First-principles data

formula; space group; functional; result
rhombohedral MgZn₆Ga₈; R3̄, #148; DFT-r2SCAN; "number of 3d electrons per zinc atom in filled states 9.9; zinc 3d band centre (filled states only, Fermi level at zero) -7.86 eV; number of 4s electrons per gallium atom in filled states 1.5; gallium 4s band centre (filled states only, Fermi level at zero) -5.89 eV; number of 4p electrons per gallium atom in filled states 2.4; gallium 4p band centre (filled states only, Fermi level at zero) -3.69 eV"
tetragonal Mg₅Ag; P4/mmm, #123; DFT-r2SCAN; "number of 4d electrons per silver atom in filled states 9.9; silver 4d band centre (filled states only, Fermi level at zero) -5.53 eV"
hexagonal Y₈RhGa₃; P6₃mc, #186; DFT-r2SCAN; "number of 4p electrons per gallium atom in filled states 2.6; gallium 4p band centre (filled states only, Fermi level at zero) -1.80 eV"
tetragonal Hf₂TiAuC; P4/mmm, #123; DFT-r2SCAN; "number of 5d electrons per hafnium atom in filled states 3.0; hafnium 5d band centre (filled states only, Fermi level at zero) -2.77 eV; number of 3d electrons per titanium atom in filled states 2.8; titanium 3d band centre (filled states only, Fermi level at zero) -2.09 eV; number of 5d electrons per gold atom in filled states 9.4; gold 5d band centre (filled states only, Fermi level at zero) -5.08 eV"